KSi25P5 (Imm2, #44); a learned potential, on slabs that it relaxed and DFT didn't; ⟨γ⟩_Wulff (MLIP-relaxed slabs, not DFT-relaxed): 0.53 J m⁻²; area fraction of the dominant facet family in the Wulff shape (MLIP-relaxed slabs, no DFT relaxation): 75 %; flatness of the Wulff construction from slabs optimized with a machine-learned interatomic potential and not with DFT: 5.44; equilibrium morphology elongation (slabs optimised with an ML potential, not with DFT): 1.03; Wulff shape sphericity (MLIP-relaxed slabs, no DFT relaxation): 0.59
Ti6Ga2C3Bi2 (P-3m1, #164); a learned potential, on slabs that it relaxed and DFT didn't; ⟨γ⟩_Wulff (MLIP-relaxed slabs, not DFT-relaxed): 0.51 J m⁻²; area fraction of the dominant facet family in the Wulff shape (MLIP-relaxed slabs, no DFT relaxation): 79 %; flatness of the Wulff construction from slabs optimized with a machine-learned interatomic potential and not with DFT: 6.76; equilibrium morphology elongation (slabs optimised with an ML potential, not with DFT): 1; Wulff shape sphericity (MLIP-relaxed slabs, no DFT relaxation): 0.53
KFe10Ge4As (P4/m); a learned potential, on slabs that it relaxed and DFT didn't; ⟨γ⟩_Wulff (MLIP-relaxed slabs, not DFT-relaxed): 1.39 J m⁻²; area fraction of the dominant facet family in the Wulff shape (MLIP-relaxed slabs, no DFT relaxation): 28 %; flatness of the Wulff construction from slabs optimized with a machine-learned interatomic potential and not with DFT: 1; equilibrium morphology elongation (slabs optimised with an ML potential, not with DFT): 1.19; Wulff shape sphericity (MLIP-relaxed slabs, no DFT relaxation): 0.95
In2SeS2 (Pbcn, #60); a learned potential, on slabs that it relaxed and DFT didn't; ⟨γ⟩_Wulff (MLIP-relaxed slabs, not DFT-relaxed): 0.49 J m⁻²; area fraction of the dominant facet family in the Wulff shape (MLIP-relaxed slabs, no DFT relaxation): 64 %; flatness of the Wulff construction from slabs optimized with a machine-learned interatomic potential and not with DFT: 1.24; equilibrium morphology elongation (slabs optimised with an ML potential, not with DFT): 1.05; Wulff shape sphericity (MLIP-relaxed slabs, no DFT relaxation): 0.93
Ti4GeC3 (R-3m, #166), face: (0 1 8); a learned potential, on slabs that it relaxed and DFT didn't; ⟨γ⟩_Wulff (MLIP-relaxed slabs, not DFT-relaxed): 2.03 J m⁻²; area fraction of the dominant facet family in the Wulff shape (MLIP-relaxed slabs, no DFT relaxation): 81 %; flatness of the Wulff construction from slabs optimized with a machine-learned interatomic potential and not with DFT: 1; equilibrium morphology elongation (slabs optimised with an ML potential, not with DFT): 1; Wulff shape sphericity (MLIP-relaxed slabs, no DFT relaxation): 0.84; A({018})/A_total in the Wulff construction (slabs relaxed by MLIP only, not DFT): 81 %
SnO2 (P321); a learned potential, on slabs that it relaxed and DFT didn't; ⟨γ⟩_Wulff (MLIP-relaxed slabs, not DFT-relaxed): 1.68 J m⁻²; area fraction of the dominant facet family in the Wulff shape (MLIP-relaxed slabs, no DFT relaxation): 46 %; flatness of the Wulff construction from slabs optimized with a machine-learned interatomic potential and not with DFT: 1.05; equilibrium morphology elongation (slabs optimised with an ML potential, not with DFT): 1; Wulff shape sphericity (MLIP-relaxed slabs, no DFT relaxation): 0.96
NaSi4As5 (P21/m); a learned potential, on slabs that it relaxed and DFT didn't; ⟨γ⟩_Wulff (MLIP-relaxed slabs, not DFT-relaxed): 0.29 J m⁻²; area fraction of the dominant facet family in the Wulff shape (MLIP-relaxed slabs, no DFT relaxation): 47 %; flatness of the Wulff construction from slabs optimized with a machine-learned interatomic potential and not with DFT: 2.14; equilibrium morphology elongation (slabs optimised with an ML potential, not with DFT): 2.48; Wulff shape sphericity (MLIP-relaxed slabs, no DFT relaxation): 0.67
Li12CH16 (I-43m, #217), face: (1 0 0); a learned potential, on slabs that it relaxed and DFT didn't; ⟨γ⟩_Wulff (MLIP-relaxed slabs, not DFT-relaxed): 0.17 J m⁻²; area fraction of the dominant facet family in the Wulff shape (MLIP-relaxed slabs, no DFT relaxation): 100 %; flatness of the Wulff construction from slabs optimized with a machine-learned interatomic potential and not with DFT: 1; equilibrium morphology elongation (slabs optimised with an ML potential, not with DFT): 1; Wulff shape sphericity (MLIP-relaxed slabs, no DFT relaxation): 0.81; A({100})/A_total in the Wulff construction (slabs relaxed by MLIP only, not DFT): 100 %
MoB6O12 (R-3); a learned potential, on slabs that it relaxed and DFT didn't; ⟨γ⟩_Wulff (MLIP-relaxed slabs, not DFT-relaxed): 0.61 J m⁻²; area fraction of the dominant facet family in the Wulff shape (MLIP-relaxed slabs, no DFT relaxation): 42 %; flatness of the Wulff construction from slabs optimized with a machine-learned interatomic potential and not with DFT: 1.04; equilibrium morphology elongation (slabs optimised with an ML potential, not with DFT): 1; Wulff shape sphericity (MLIP-relaxed slabs, no DFT relaxation): 0.91
Sr3IrO6 (P21/c, #14); a learned potential, on slabs that it relaxed and DFT didn't; ⟨γ⟩_Wulff (MLIP-relaxed slabs, not DFT-relaxed): 1.15 J m⁻²; area fraction of the dominant facet family in the Wulff shape (MLIP-relaxed slabs, no DFT relaxation): 29 %; flatness of the Wulff construction from slabs optimized with a machine-learned interatomic potential and not with DFT: 1.01; equilibrium morphology elongation (slabs optimised with an ML potential, not with DFT): 1.08; Wulff shape sphericity (MLIP-relaxed slabs, no DFT relaxation): 0.95
MgVRh2 (Fm-3m, #225); a learned potential, on slabs that it relaxed and DFT didn't; ⟨γ⟩_Wulff (MLIP-relaxed slabs, not DFT-relaxed): 2.14 J m⁻²; area fraction of the dominant facet family in the Wulff shape (MLIP-relaxed slabs, no DFT relaxation): 85 %; flatness of the Wulff construction from slabs optimized with a machine-learned interatomic potential and not with DFT: 1; equilibrium morphology elongation (slabs optimised with an ML potential, not with DFT): 1; Wulff shape sphericity (MLIP-relaxed slabs, no DFT relaxation): 0.93
LiHg2AlO4 (P2/c); a learned potential, on slabs that it relaxed and DFT didn't; ⟨γ⟩_Wulff (MLIP-relaxed slabs, not DFT-relaxed): 0.87 J m⁻²; area fraction of the dominant facet family in the Wulff shape (MLIP-relaxed slabs, no DFT relaxation): 21 %; flatness of the Wulff construction from slabs optimized with a machine-learned interatomic potential and not with DFT: 1.26; equilibrium morphology elongation (slabs optimised with an ML potential, not with DFT): 1.37; Wulff shape sphericity (MLIP-relaxed slabs, no DFT relaxation): 0.91
CuAlP4 (P21/c, #14); a learned potential, on slabs that it relaxed and DFT didn't; ⟨γ⟩_Wulff (MLIP-relaxed slabs, not DFT-relaxed): 0.86 J m⁻²; area fraction of the dominant facet family in the Wulff shape (MLIP-relaxed slabs, no DFT relaxation): 31 %; flatness of the Wulff construction from slabs optimized with a machine-learned interatomic potential and not with DFT: 1.32; equilibrium morphology elongation (slabs optimised with an ML potential, not with DFT): 1.07; Wulff shape sphericity (MLIP-relaxed slabs, no DFT relaxation): 0.91
NdYC (R-3m, #166); a learned potential, on slabs that it relaxed and DFT didn't; ⟨γ⟩_Wulff (MLIP-relaxed slabs, not DFT-relaxed): 0.96 J m⁻²; area fraction of the dominant facet family in the Wulff shape (MLIP-relaxed slabs, no DFT relaxation): 34 %; flatness of the Wulff construction from slabs optimized with a machine-learned interatomic potential and not with DFT: 1.72; equilibrium morphology elongation (slabs optimised with an ML potential, not with DFT): 1; Wulff shape sphericity (MLIP-relaxed slabs, no DFT relaxation): 0.87
Sr8Ti7O20(O2)2 (P-1); a learned potential, on slabs that it relaxed and DFT didn't; ⟨γ⟩_Wulff (MLIP-relaxed slabs, not DFT-relaxed): 0.97 J m⁻²; area fraction of the dominant facet family in the Wulff shape (MLIP-relaxed slabs, no DFT relaxation): 53 %; flatness of the Wulff construction from slabs optimized with a machine-learned interatomic potential and not with DFT: 1.96; equilibrium morphology elongation (slabs optimised with an ML potential, not with DFT): 1.14; Wulff shape sphericity (MLIP-relaxed slabs, no DFT relaxation): 0.79
La6CrO12 (R-3); a learned potential, on slabs that it relaxed and DFT didn't; ⟨γ⟩_Wulff (MLIP-relaxed slabs, not DFT-relaxed): 0.66 J m⁻²; area fraction of the dominant facet family in the Wulff shape (MLIP-relaxed slabs, no DFT relaxation): 48 %; flatness of the Wulff construction from slabs optimized with a machine-learned interatomic potential and not with DFT: 1; equilibrium morphology elongation (slabs optimised with an ML potential, not with DFT): 1.22; Wulff shape sphericity (MLIP-relaxed slabs, no DFT relaxation): 0.90